Computed values

Formula	Symmetry	Theory	Result
Ti6CuZn5	Cmmm, no. 65	r²SCAN	free-carrier plasma frequency 2.41 eV; Fermi velocity vF (rms) 3.43 ×10⁵ m/s; electrical resistivity times electron MFP 30.0 ×10⁻¹⁶ Ω m²; lowest Drude plasma frequency 1.50 eV; maximum Drude plasma frequency 2.84 eV; ρλ along the most favorable axis 21.8 ×10⁻¹⁶ Ω m²
TiNiPdAu	I-4m2, no. 119	r²SCAN	free-carrier plasma frequency 4.12 eV; Fermi velocity vF (rms) 4.98 ×10⁵ m/s; electrical resistivity times electron MFP 15.0 ×10⁻¹⁶ Ω m²; lowest Drude plasma frequency 3.96 eV; maximum Drude plasma frequency 4.42 eV; ρλ along the most favorable axis 12.8 ×10⁻¹⁶ Ω m²
Ni3Zn2Sn2	R3m, no. 160	r²SCAN	free-carrier plasma frequency 5.90 eV; Fermi velocity vF (rms) 6.48 ×10⁵ m/s; electrical resistivity times electron MFP 9.79 ×10⁻¹⁶ Ω m²; lowest Drude plasma frequency 5.22 eV; maximum Drude plasma frequency 6.21 eV; ρλ along the most favorable axis 9.14 ×10⁻¹⁶ Ω m²
NbMo6Cr	Amm2, no. 38	r²SCAN	free-carrier plasma frequency 6.11 eV; Fermi velocity vF (rms) 7.18 ×10⁵ m/s; electrical resistivity times electron MFP 10.2 ×10⁻¹⁶ Ω m²; lowest Drude plasma frequency 6.02 eV; maximum Drude plasma frequency 6.25 eV; ρλ along the most favorable axis 9.92 ×10⁻¹⁶ Ω m²
Ru5GaGe4	P4/mmm, no. 123	r²SCAN	free-carrier plasma frequency 5.86 eV; Fermi velocity vF (rms) 8.96 ×10⁵ m/s; electrical resistivity times electron MFP 13.3 ×10⁻¹⁶ Ω m²; lowest Drude plasma frequency 5.09 eV; maximum Drude plasma frequency 6.21 eV; ρλ along the most favorable axis 11.9 ×10⁻¹⁶ Ω m²
LaIn2Ge2	P-3m1, no. 164	r²SCAN	free-carrier plasma frequency 3.62 eV; Fermi velocity vF (rms) 5.90 ×10⁵ m/s; electrical resistivity times electron MFP 24.2 ×10⁻¹⁶ Ω m²; lowest Drude plasma frequency 1.47 eV; maximum Drude plasma frequency 4.31 eV; ρλ along the most favorable axis 17.6 ×10⁻¹⁶ Ω m²
Zr3Tc2Al	P4/mmm, no. 123	r²SCAN	free-carrier plasma frequency 4.24 eV; Fermi velocity vF (rms) 5.30 ×10⁵ m/s; electrical resistivity times electron MFP 15.5 ×10⁻¹⁶ Ω m²; lowest Drude plasma frequency 3.08 eV; maximum Drude plasma frequency 4.71 eV; ρλ along the most favorable axis 12.7 ×10⁻¹⁶ Ω m²
Sc5HfAl6	Immm	r²SCAN	free-carrier plasma frequency 3.02 eV; Fermi velocity vF (rms) 3.87 ×10⁵ m/s; electrical resistivity times electron MFP 22.9 ×10⁻¹⁶ Ω m²; lowest Drude plasma frequency 2.75 eV; maximum Drude plasma frequency 3.18 eV; ρλ along the most favorable axis 21.2 ×10⁻¹⁶ Ω m²
La2FeN2	I4/mmm, no. 139	r²SCAN	free-carrier plasma frequency 2.95 eV; Fermi velocity vF (rms) 5.14 ×10⁵ m/s; electrical resistivity times electron MFP 29.4 ×10⁻¹⁶ Ω m²; lowest Drude plasma frequency 2.63 eV; maximum Drude plasma frequency 3.09 eV; ρλ along the most favorable axis 25.7 ×10⁻¹⁶ Ω m²
Co2RuGaC	P4/mmm	r²SCAN	free-carrier plasma frequency 2.48 eV; Fermi velocity vF (rms) 2.87 ×10⁵ m/s; electrical resistivity times electron MFP 24.4 ×10⁻¹⁶ Ω m²; lowest Drude plasma frequency 2.10 eV; maximum Drude plasma frequency 2.65 eV; ρλ along the most favorable axis 21.0 ×10⁻¹⁶ Ω m²
Zr4AuC3	P63/mmc, no. 194	r²SCAN	free-carrier plasma frequency 3.27 eV; Fermi velocity vF (rms) 3.84 ×10⁵ m/s; electrical resistivity times electron MFP 20.3 ×10⁻¹⁶ Ω m²; lowest Drude plasma frequency 2.62 eV; maximum Drude plasma frequency 3.55 eV; ρλ along the most favorable axis 17.8 ×10⁻¹⁶ Ω m²
L12 ScIr3	Pm-3m, no. 221	r²SCAN	free-carrier plasma frequency 6.28 eV; Fermi velocity vF (rms) 4.48 ×10⁵ m/s; electrical resistivity times electron MFP 6.33 ×10⁻¹⁶ Ω m²
Fe6CoRu	R-3m, no. 166	r²SCAN	free-carrier plasma frequency 3.32 eV; Fermi velocity vF (rms) 3.27 ×10⁵ m/s; electrical resistivity times electron MFP 17.1 ×10⁻¹⁶ Ω m²; lowest Drude plasma frequency 3.06 eV; maximum Drude plasma frequency 3.44 eV; ρλ along the most favorable axis 16.3 ×10⁻¹⁶ Ω m²
La12SnSi5	Immm, no. 71	r²SCAN	free-carrier plasma frequency 1.06 eV; Fermi velocity vF (rms) 1.39 ×10⁵ m/s; electrical resistivity times electron MFP 66.9 ×10⁻¹⁶ Ω m²; lowest Drude plasma frequency 1.00 eV; maximum Drude plasma frequency 1.14 eV; ρλ along the most favorable axis 59.8 ×10⁻¹⁶ Ω m²
V6BC3	P21/m, no. 11	r²SCAN	free-carrier plasma frequency 2.41 eV; Fermi velocity vF (rms) 2.06 ×10⁵ m/s; electrical resistivity times electron MFP 19.0 ×10⁻¹⁶ Ω m²; lowest Drude plasma frequency 2.27 eV; maximum Drude plasma frequency 2.51 eV; ρλ along the most favorable axis 17.6 ×10⁻¹⁶ Ω m²
Ba2Au3Zn4Sn	P-4m2, no. 115	r²SCAN	free-carrier plasma frequency 3.80 eV; Fermi velocity vF (rms) 5.08 ×10⁵ m/s; electrical resistivity times electron MFP 19.2 ×10⁻¹⁶ Ω m²; lowest Drude plasma frequency 2.34 eV; maximum Drude plasma frequency 4.35 eV; ρλ along the most favorable axis 14.8 ×10⁻¹⁶ Ω m²